First-principles data

formula  space group  system  theory  remark  result  lab value
WMo3  P2/m  -  PBE  -  density of states N(E) averaged over approximately EF ± 0.2 eV 0.579 states/eV per atom  -
orthorhombic AgRu  No. 51  -  PW91  doubtful: it includes the strain energy of another functional's geometry  ΔE vs. P-6m2 order -36.97 meV/atom  -
CsCl-type LiAu  Pm-3m  +3% biaxial strain in the (111) plane  MACE-MPA-0 (machine-learned potential)  -  volume 16 A^3/atom  -
tetragonal Cd3Cu3P4  No. 111  at 8 GPa  PBE  doubtful  density of states N(E) averaged over approximately EF ± 0.2 eV 0.479 states/eV per atom  -
rhombohedral Zr2CN  No. 166  -  r2SCAN  -  E_form -1.6 eV per atom  -
SnGe9Si6  P3m1  +0.5% uniaxial strain along [0001]  PET-MAD-S 1.6 (machine-learned potential)  -  strain energy per atom 0.340 meV/atom; tension-positive uniaxial stress 0.820 GPa  -
NbCo2Ni  Pmm2  -  PET-OMat-S (machine-learned potential)  without LO-TO splitting  highest optical phonon frequency at Γ 255 1/cm  -
aluminum nitride  -  -  HSE06  -  theoretical band gap 5.6 eV  band gap 6.2 eV (wurtzite, 298 K)
Mo2Si3C5  P3m1  -  revTPSS  doubtful: it includes the strain energy of another functional's geometry  E_form 0.1 eV per atom  -
tetragonal K2TaNbO6  No. 123  -  mBJ  doubtful  electron effective mass 0.53 m_0  -
trigonal Sn4S3Se3Te2  No. 156  -  PBE+D3(BJ)  -  theoretical band gap 0.0 eV  -
monoclinic ZrNbO4  No. 4  -  PBEsol  doubtful: it includes the strain energy of another functional's geometry  E_form -3.0 eV per atom  -
trigonal Cu2InScO4  No. 164  +1.5% biaxial strain in the (11-20) plane, other dimensions held  PBE  -  strain energy per atom 6.122 meV/atom; average in-plane normal stress (+ tensile, − compressive) 4.883 GPa  -
orthorhombic SiGeO4  No. 65  -  PBEsol  -  crystallographic density Dx 5.286 g/cm^3; mean nearest-neighbour distance 1.809 Å; cell length a 6.062 Å; b-axis lattice constant 6.129 Å; c-axis lattice parameter 2.785 Å; avg. NN distance at the Ge site (6 neighbors) 1.881 Å  -
orthorhombic CsFeSe2  No. 71  no spin  WC  doubtful: it includes the strain energy of another functional's geometry  energy difference E − E(FM start) 116.2 meV per Fe atom  -
Zr12MnCoTe4  P-62m  +2% biaxial strain in the (0001) plane  LDA  -  density of states N(E) averaged over approximately EF ± 0.4 eV 0.785 states/eV per atom; strain energy per atom 11.36 meV/atom; average in-plane normal stress (+ tensile, − compressive) 4.534 GPa  -
HfSn3S3Se5  P3m1  -  LDA  -  theoretical band gap 0.4 eV  -
rhombohedral GaAlP2  No. 160  -  LDA  -  B0 82 GPa  -
monoclinic ScInSi2O7  No. 5  +1% biaxial strain in the (010) plane  PBEsol  -  mh* (harmonic average over directions) 2.248 m_0; strain energy per atom 1.683 meV/atom; average in-plane normal stress (+ tensile, − compressive) 2.508 GPa  -
rhombohedral B2CS  No. 160  -  PBEsol  -  mh* (harmonic average over directions) 0.407 m_0; G_Hill 145.5 GPa; E_VRH 329.3 GPa; elastic stiffness constant C11 530.1 GPa; elastic stiffness constant C12 65.42 GPa  -
GeSnS2Se2  -  two-dimensional crystal  HSE06  -  electron affinity χ 5.3 eV  -
monoclinic SiGe5N8  No. 6  +1.5% biaxial strain in the (010) plane  HSE06@PBE  -  theoretical band gap 3.6 eV  -
rhombohedral MgCu2Zn3O6  No. 146  -  SevenNet-l3i5 (machine-learned potential)  -  volume 12 A^3/atom  -
tetragonal PbZrO2Se  No. 99  +2% biaxial strain in the (100) plane  LDA  -  volume 19 A^3/atom  -
monoclinic ZrPt2NiGe4  No. 6  -1% uniaxial strain along [010]  PET-OMat-S (machine-learned potential)  -  volume 17 A^3/atom  -
monoclinic silica  No. 5  -1% biaxial strain in the (001) plane  PBE  -  cell length a 7.587 Å; b-axis lattice constant 11.94 Å; c-axis lattice parameter 4.983 Å; crystallographic density Dx 1.924 g/cm^3; mean nearest-neighbour distance 1.625 Å; shortest O–neighbor distance in the first coordination shell 1.613 Å  unstrained SiO2 (amorphous, fused quartz glass): density 2.2 g/cm³ (293 K)
trigonal MgCu2ZnO4  No. 156  -  PBEsol  -  E_form -1.2 eV per atom  -
K2AgBi  Cmcm  +1.5% uniaxial strain along [100], other dimensions held  GLLB-SC  -  electron effective mass 0.21 m_0  -
trigonal cadmium silicon phosphide  No. 156  -  PET-OMAD-S (machine-learned potential)  doubtful: it includes the strain energy of another functional's geometry  E_form 0.0 eV per atom  CdSiP2 (I-42d): formation enthalpy -108.8 kJ/mol, or -0.2819 eV/atom
monoclinic NbTi3Si3Ge  No. 6  +1% uniaxial strain along [100]  PBEsol  -  longest Ti–neighbour distance in the first coordination sphere 3.079 Å; average transverse strain -0.214 %  -
tetragonal PbSi4C5  No. 119  -  PET-MAD-S 1.6+D3(BJ) (machine-learned potential)  -  volume 12 A^3/atom  -
hexagonal CoAg  No. 194  -  EAM (force field)  -  volume 14 A^3/atom  -